First-principles data

According to DFT-LDA, Ca2Au3Ga (R-3m) has a density of states within about 0.2 eV of the Fermi energy of 0.487 states/eV per atom.
At the HSE06 hybrid DFT level, SiC2N4 (Pn-3m) (ε_biax = +1% in the (001) plane) shows an atomic volume of 20.8 Å3/atom.
According to GGA-PBEsol, ZnSnSb2 (I-42d) (-1% biaxial strain in the (110) plane) has an atomic volume of 30.6 Å3/atom.
At the GGA-PBEsol level, La5Zn3 intermetallic (P63/mcm) shows a unit-cell edge length a of 8.878 Å, a c-axis lattice parameter of 6.627 Å, a ρ of 6.540 g/cm³ and a mean nearest-neighbor separation of 3.127 Å.
According to optB88-vdW, the nickel phosphide Ni3P2 (P-4m2) (+2% uniaxial deformation along [100]) has a density of states within about 0.2 eV of the Fermi energy of 0.748 states/eV per atom.
At the PBEsol+DMFT level, Co3Au7 intermetallic (C2/m) shows a calculated energy band gap of 0.00 eV.
At the PET-OMat-S (machine-learned potential) level, Pd3Ni3Ag2AuGa6 (R3) shows an atomic volume of 16.0 Å3/atom.
At the WC level, YAgCuIn intermetallic (F-43m) shows an E_form of -0.35 eV per atom.
According to r2SCAN meta-GGA, ZrTaCSn (P-3m1) has an atomic volume of 16.9 Å3/atom.
According to MS2, Hg2Zn3STe4 (R3m) (remark: doubtful: it includes the strain energy of another functional's geometry) has an E_form of -0.30 eV per atom.
According to r2SCAN meta-GGA, the tungsten hafnium carbide W2Hf3C5 (R-3m) has a ρ of 13.87 g/cm³, a mean nearest-neighbor separation of 2.245 Å, a unit-cell edge length a of 3.200 Å, a c-axis lattice parameter of 39.00 Å and an average distance from the Hf site to its 6 nearest neighbors of 2.292 Å.
At the r2SCAN+rVV10 level, PbFe4As10O22 (P-1) (ε_biax = +1% in the (001) plane, all other strains zero) (remark: not the ground state) shows a lowest zone-center optical phonon frequency (negative if imaginary) of 36.83 cm⁻¹.
At the GGA-PBEsol level, the strontium gallium aluminum sulfide SrGaAlS4 (P4/nbm) shows a hole effective mass (harmonic mean over directions) of 0.871 m0, a Hill shear modulus of 23.84 GPa, a VRH-averaged elastic modulus E of 59.33 GPa, a C11 of 64.02 GPa and a C12 of 20.61 GPa.
At the GGA-PBEsol level, Ta3Nb4 intermetallic (I4/mmm) shows a C33 of 279.5 GPa, a C44 of 43.03 GPa, a Voigt-Reuss-Hill Poisson ratio ν_VRH of 0.378, a longitudinal acoustic velocity (polycrystalline average) of 4.608 km/s, a transverse sound velocity vt of the polycrystalline aggregate of 2.042 km/s and a Debye temperature from elastic constants of 263.8 K.
At the HSE06+D3(BJ) level, BaP2O4H4 (Ccce) (+0.5% uniaxial deformation along [001]) shows a calculated minimum direct band gap of 6.719 eV and a hole effective mass (harmonic mean over directions) of 1.610 m0.
According to DFT-LDA, C10H24P2O4 (C2/m) (+1% uniaxial deformation along [001]) has a calculated energy band gap of 3.22 eV.